compound & symmetry & system & functional & remark & surface energy [J/m²] \\
\hline
hexagonal BiGa$_3$ & #194 & (10-10)-oriented surface, 11.4 Å film & OFR2 & doubtful: it includes the strain energy of another functional's geometry & 0.30 \\
rhombohedral Al$_4$NiLaGe$_2$ & #166 & (10-10)-oriented surface, 5.9 Å film & DFT-PBEsol & - & 1.48 \\
Pb2CdSeTe2 & P3m1 & (11-20) surface, 10.9 Å film & r2SCAN+rVV10+SOC & doubtful: it includes the strain energy of another functional's geometry & 0.42 \\
monoclinic Ga$_2$AgPd$_8$ & #12 & (110)-oriented surface, 7.6 Å film & DFT-PBEsol & - & 1.76 \\
orthorhombic Al$_2$AsSb & #38 & (010)-oriented surface, 8.1 Å film & DFT-PBEsol & - & 0.59 \\
Sc2InN & P63/mmc & (10-10) surface, 5.6 Å film & hybrid DFT (HSE06) & doubtful: it includes the strain energy of another functional's geometry & 1.58 \\
Ru2Ir2Co & R3m & (11-20) surface, 9.3 Å film & MACE-MPA-0 (machine-learned potential) & - & 2.75 \\
rhombohedral ZnRu$_4$Ti$_3$ & #166 & (11-20)-oriented surface, 10.7 Å film & N12 & doubtful: it includes the strain energy of another functional's geometry & 2.51 \\